Simulation summary

* CeAgI6 (P-1): r2SCAN+rVV10 average Bader volume of Ag 19.7 Å³, average Bader volume of Ce 20.0 Å³, average Bader volume of I 47.3 Å³
* RbVO2(SO4) (P212121): r2SCAN calculated energy band gap 1.95 eV